Simulation summary

Calculations on [Ga(NH3)3(H2O)3]³⁺(aq) (octahedral coordination, spin singlet) with B3LYP-D4/C-PCM with no outer waters yield a d(Ga–NH3) of 2.035 Å, a shortest Ga–Ow bond distance of 2.080 Å and a longest Ga–OH2 bond length of 2.085 Å.